r2SCAN meta-GGA gives ZnMgCd6S6Se2 [Fmm2] (+3.6% biaxial strain in the (010) plane, other dimensions held) a harmonic mean of the directional hole effective masses of 0.400 m₀ and a mean in-plane stress σ_∥ (positive = tensile) of 4.231 GPa.
r2SCAN+D3(BJ) gives Bi2SbGaS6 [R3m] a harmonic mean of the directional hole effective masses of 1.035 m₀.
TASK gives Al4GeO4 [Cmc21] (remark: doubtful) a harmonic mean of the directional hole effective masses of 4.542 m₀.
DFT (PBEsol) gives HgCu2SiS4 [I-42m] a harmonic mean of the directional hole effective masses of 0.332 m₀, a modulus of rigidity (Hill average) of 30.21 GPa, a Young's modulus (Voigt–Reuss–Hill average) of 81.00 GPa, a C11 of 112.3 GPa and a C12 of 74.89 GPa.
rev-vdW-DF2 gives CO2-III [Cmce] a harmonic mean of the directional hole effective masses of 2.898 m₀.
rVV10 predicts that GaInSSe [R3m] (-1.6% biaxial strain in the (0001) plane) has a harmonic mean of the directional hole effective masses of 0.164 m₀, a strain energy per atom of 3.900 meV atom⁻¹ and a mean in-plane stress σ_∥ (positive = tensile) of -1.529 GPa.
DFT (PBEsol) predicts that Al2InP2As [P3m1] has a harmonic mean of the directional hole effective masses of 0.246 m₀.
DFT (PBEsol) predicts that chalcopyrite CuBSe2 has a harmonic mean of the directional hole effective masses of 0.338 m₀.
DFT-LDA predicts that C24H14N2O2S2 [P21/c] (remark: doubtful) has a harmonic mean of the directional hole effective masses of 2.374 m₀.
DFT-LDA gives C3H12GaN [R3m] (at 2 GPa) (remark: doubtful) a harmonic mean of the directional hole effective masses of 1.293 m₀.
DFT-LDA predicts that H2Ca2O3 [P-3m1] (+1.6% uniaxial strain along [11-20], other dimensions held) (remark: doubtful) has a harmonic mean of the directional hole effective masses of 1.413 m₀.
HLE16 gives boron nitride (BN) [P-6m2] (+2% uniaxial strain along [1-100]) (remark: doubtful) a harmonic mean of the directional hole effective masses of 1.968 m₀.